Simulation summary

crystal & functional & remark & reaction energy (each species adsorbed separately) [eV] \\
\hline
elementary step CH3OH* + F* → CH3O* + HF* on Ir(211) & rev-vdW-DF2 & not checked against measurements & 0.08 \\